compound	functional	remark	result
gas-phase reaction GeH3(NiPr2) → GeH3(NHiPr) + propene	CCSD(T)//PBE0-D3(BJ)	not checked against measurements	ΔH_rxn at 298 K 60.4 kJ/mol
gas-phase reaction Rh(C5Me5)(CO)2 + NH3 → Rh(NH2)(CO)2 + C5Me5H	ωB97M(2)//PBE0-D3(BJ)	not checked against measurements	ΔH_rxn at 298 K 214.9 kJ/mol
gas-phase reaction TiH(NEtMe)3 → Ti(NEtMe)2 + HNEtMe	CCSD(T)//PBE0-D3(BJ)	not checked against measurements	ΔH_rxn at 298 K 271.2 kJ/mol
protolytic elimination of CH₄ from Al(CH₃)₃ + N₂H₄ to form Al(NH₂NH)(CH₃)₂ in the gas phase	ωB97M-V//ωB97X-D3(BJ)	-	Δ_rH(298 K) -102.1 kJ/mol; Gibbs free energy change for the reaction at 100 °C and 1 bar -91.9 kJ/mol; Gibbs free energy change for the reaction at 200 °C and 1 bar -89.8 kJ/mol; Gibbs free energy change for the reaction at 300 °C and 1 bar -87.8 kJ/mol; Gibbs free energy change for the reaction at 400 °C and 1 bar -85.9 kJ/mol
vapor-phase conversion of TaI₅ and CH₃ into TaI₄ and CH₃I by an abstraction mechanism	PW6B95-D3(BJ)//ωB97X-D3(BJ)	the same calculation in ωB97M-V missed its lab check on transition metals' reaction enthalpies; strong spin-orbit coupling is left out	Δ_rH(298 K) -50.9 kJ/mol
the gas-phase reaction Al(N(CH3)2)2F → Al(N(CH3)2)2 + F	r2SCAN+rVV10//PBE0-D3(BJ)	not checked against measurements	Δ_rH(298 K) 653.9 kJ/mol
gas-phase reaction SiHBr3 → SiBr3 + H	ωB97M-V//PBE0-D3(BJ)	not checked against measurements	Δ_rH(298 K) 371.3 kJ/mol
gas-phase reaction PH2(NCO) → PH + HNCO	PBE0-D3(BJ)	not checked against measurements	ΔH_rxn at 298 K 206.9 kJ/mol; ΔrS(298 K, 1 bar) 139 J/(mol K)
gas-phase reaction As(OMe)3 + NH3 → As(NH2)(OMe)2 + MeOH	r2SCAN-D4//PBE0-D3(BJ)	not checked against measurements	ΔH_rxn at 298 K 28.1 kJ/mol
gas-phase reaction SbH2(NMe2) → SbH + HNMe2	r2SCAN-D4//PBE0-D3(BJ)	not checked against measurements	ΔH_rxn at 298 K 70.9 kJ/mol
gas-phase reaction Pt(CH3)3Cp → Pt(cyclo[CCHCHCHCH])(CH3)2 + CH4	r2SCAN+rVV10//PBE0-D3(BJ)	not checked against measurements	Δ_rH(298 K) 150.0 kJ/mol
the gas-phase silylation HfI4 + Si2H6 → Hf(SiH3)I3 + SiH3I	r2SCAN-D4//ωB97X-D3(BJ)	not checked against measurements	Δ_rH(298 K) 114.9 kJ/mol
gas-phase reaction ZrCl4 + H2S → ZrCl3(SH) + HCl	ωB97M(2)//PBE0-D3(BJ)	not checked against measurements	ΔH_rxn at 298 K 65.0 kJ/mol
vapor-phase conversion of Al(CH₃)₂Cl and CH₃ into Al(CH₂)(CH₃)Cl and CH₄ by an abstraction mechanism	CCSD(T)//ωB97X-D3(BJ)	-	Δ_rH(298 K) -25.3 kJ/mol
the gas-phase reaction Zr(vinyl)(NMe2)3 → ZrH(NMe2)3 + C2H2	ωB97M(2)//PBE0-D3(BJ)	not checked against measurements	ΔH_rxn at 298 K 174.4 kJ/mol
gas-phase reaction MoOI4 → MoI4 + O	r2SCAN+rVV10//PBE0-D3(BJ)	not checked against measurements	Δ_rH(298 K) 477.9 kJ/mol